Calculations on SSc4Se3Te2 [C2] (+2% (010) biaxial strain) with GGA-PBEsol (remark: doubtful) yield an average high-frequency dielectric constant of 11.59 and a zero-frequency electronic refractive index (directional average) of 3.405. Calculations on BBr2Cd2O3Rb [R32] with GAM yield an average high-frequency dielectric constant of 2.644, a zero-frequency electronic refractive index (directional average) of 1.626 and a birefringence (n_e − n_o) of 0.039. Calculations on Ag2Cl6NaSc [R-3] with r²SCAN yield an average high-frequency dielectric constant of 3.442, a zero-frequency electronic refractive index (directional average) of 1.855 and a birefringence (n_e − n_o) of 0.007. Calculations on Ag3NaSe4Si [P-43m] with r²SCAN (remark: doubtful) yield an average high-frequency dielectric constant of 4.763 and a zero-frequency electronic refractive index (directional average) of 2.182.